Computed values

With LDA, we obtain for P21/c HfO2 with 3.12% of the cations replaced by Si and 3.12% by Sn (stress-free, one quasi-random Hf30SiSnO64 cell) (remark: not checked against measurements) an energy relative to the polar o-phase (Pca2_1) of -45.4 meV per formula unit.

With r2SCAN, we obtain for the nitrogen–vacancy complex (N_O–Vac_Al) in θ-alumina (charge +4, at a 3-fold site of O, Cs symmetry, local vibrational mode: the 3rd highest of 3, mostly of atoms other than the defect's N) (remark: its lab check passed, but had no case like this; the structure may be metastable in r2SCAN) a harmonic frequency ω of 1099 cm⁻¹ and a vibrational wavenumber in the harmonic approximation using a cell with 100 sites and a single k point of 1097 cm⁻¹.